- monoclinic hafnium oxide (space group No. 14), carbon interstitial defect (C_i), M_tot = 0 μ_B at q = 0, M_tot = 1 μ_B at q = -1, metastable state at q = -1: HISS (remark: a lower electronic state was found; one charge is never the lowest (negative U); the host also self-traps holes; such barriers missed their lab check, and real ones can be far lower) classical capture barrier from the configuration-coordinate curves (hole capture at charge -1) 1.57 eV, Marcus capture barrier (hole capture at charge -1) 1.23 eV
- InGaZnO4 (space group P2/m), N on O's site, with its cations ordered, on the O site with 2 Ga + 2 Zn neighbours at a mean 2.03 Å, net spin 2 μB at charge +1 and 1 μB at charge 0, in a metastable form at charge +1: HSE06 (remark: one charge is never the lowest (negative U); such barriers missed their lab check, and real ones can be far lower) classical capture barrier from the configuration-coordinate curves (electron capture at charge +1) 0.85 eV
- zinc-blende Si0.5Ge0.5, rhodium on the silicon site (Rh_Si), ordered compound, not a random alloy, M_tot(q = +1) = 0 μB, M_tot(q = 0) = 1 μB: DD-r2SCAN (remark: the same atoms are lower as another defect; from an extrapolated curve; such barriers missed their lab check, and real ones can be far lower) classical capture barrier from the configuration-coordinate curves (electron capture at charge +1) 0.55 eV, classical capture barrier from the configuration-coordinate curves (hole capture at charge 0) 0.29 eV
- zinc oxide, vacant zinc site (Va_Zn), total spin moment of 1 μB in the -1 charge state and 0 μB in the -2 charge state: DD-r2SCAN (remark: the carrier changes its orbital on the way; from an extrapolated curve; such barriers missed their lab check, and real ones can be far lower) classical capture barrier from the configuration-coordinate curves (hole capture at charge -2) 0.27 eV
- monoclinic gallium oxide, nitrogen interstitial defect (N_i), M_tot = 0 μ_B at q = +3, M_tot = 1 μ_B at q = +2, metastable state at q = +3: DD-r2SCAN (remark: the same atoms are lower as another defect; from an extrapolated curve; such barriers missed their lab check, and real ones can be far lower) classical capture barrier from the configuration-coordinate curves (electron capture at charge +3) 0.59 eV
- silicon, gold–carbon defect pair (Au_Si–C_Si), total spin moment of 0 μB in the +1 charge state and 1 μB in the 0 charge state: HISS (remark: from an extrapolated curve; such barriers missed their lab check, and real ones can be far lower) classical capture barrier from the configuration-coordinate curves (electron capture at charge +1) 1.72 eV
- α-quartz SiO2 (space group P3221), Sn on Si's site next to a vacancy of O, net spin 1 μB at charge +1 and 0 μB at charge 0: DD-r2SCAN (remark: one charge is never the lowest (negative U); one vibration describes it poorly; such barriers missed their lab check, and real ones can be far lower) classical capture barrier from the configuration-coordinate curves (hole capture at charge 0) 0.46 eV, Marcus capture barrier (hole capture at charge 0) 0.10 eV
- monoclinic ZrO2 (space group P21/c), Mo on Zr's site, net spin 1 μB at charge +1 and 2 μB at charge 0: HISS (remark: the host also self-traps holes; from an extrapolated curve; such barriers missed their lab check, and real ones can be far lower) classical capture barrier from the configuration-coordinate curves (hole capture at charge 0) 1.06 eV
- 4H-SiC (space group P63mc), Mg on Si's site next to a vacancy of C, on the hexagonal site of C and the quasi-cubic site of Si, net spin 1 μB at charge -1 and 0 μB at charge -2, in a metastable form at charge -1: HISS (remark: such barriers missed their lab check, and real ones can be far lower) classical capture barrier from the configuration-coordinate curves (electron capture at charge -1) 0.00 eV, Marcus capture barrier (electron capture at charge -1) 0.00 eV
- beta-Si3N4 (space group P63/m), interstitial O, net spin 1 μB at charge +1 and 0 μB at charge 0, in a metastable form at charge 0: HSE06 (remark: such barriers missed their lab check, and real ones can be far lower) classical capture barrier from the configuration-coordinate curves (hole capture at charge 0) 0.01 eV, Marcus capture barrier (hole capture at charge 0) 0.01 eV
- gallium nitride, antimony on the gallium site (Sb_Ga), total spin moment of 1 μB in the +1 charge state and 0 μB in the 0 charge state: r²SCAN (remark: one vibration describes it poorly; from an extrapolated curve; such barriers missed their lab check, and real ones can be far lower) classical capture barrier from the configuration-coordinate curves (hole capture at charge 0) 0.31 eV
- aluminum nitride, ruthenium on the aluminum site (Ru_Al), total spin moment of 1 μB in the 0 charge state and 2 μB in the -1 charge state: HISS (remark: the spin is unsure; such barriers missed their lab check, and real ones can be far lower) classical capture barrier from the configuration-coordinate curves (electron capture at charge 0) 1.31 eV, Marcus capture barrier (electron capture at charge 0) 1.26 eV